DFT results

Within HSE06 on r²SCAN geometries, a Zn atom (bonded to 5 O; 3.62 Å from the defect) at an O vacancy (charge +2; the missing O was bonded to 3 In and 1 Ga; nearest metals In at 2.2 Å, Ga at 2.4 Å, In at 2.4 Å, In at 2.6 Å and Ga at 3.4 Å) in amorphous InGaZnO4 (remark: such values missed their lab check; a learned potential made the glass) is found to have a QCC C_Q for Zn-67 of 38.0 MHz.